DFT results

1. La₂O₃(0001) (P3̄m1)/Al(100) (Fm3̄m): r2SCAN+rVV10 (remark: this method missed its lab check) optical dielectric constant of the film along the surface normal 4.42